Calculated properties

formula & space group & functional & result \\
\hline
BiZnAu$_4$La$_2$ & P$\bar{3}$m1, no. 164 & r2SCAN & absolute value of the nuclear quadrupole coupling constant of zinc 28.2 MHz; highest nuclear quadrupole resonance frequency of zinc 8.47 MHz; electric field gradient (EFG) V$_{zz}$ at bismuth nuclei -26.4 ×10²¹ V/m²; asymmetry parameter of the electric field gradient at Bi 0.00; absolute value of the nuclear quadrupole coupling constant of bismuth 270 MHz; highest nuclear quadrupole resonance frequency of bismuth 45.0 MHz \\
AlLiNa$_2$As$_2$ & Cmce, no. 64 & r2SCAN & absolute value of the nuclear quadrupole coupling constant of aluminum 0.602 MHz; highest nuclear quadrupole resonance frequency of aluminum 0.178 MHz \\
LaSrSeS & R3m, no. 160 & r2SCAN+rVV10 & absolute value of the nuclear quadrupole coupling constant of sulfur 0.406 MHz; highest nuclear quadrupole resonance frequency of sulfur 0.203 MHz \\
Rh$_3$MoTi$_4$ & I4/mmm, no. 139 & r2SCAN & absolute value of the nuclear quadrupole coupling constant of molybdenum 0.458 MHz; highest nuclear quadrupole resonance frequency of molybdenum 0.137 MHz \\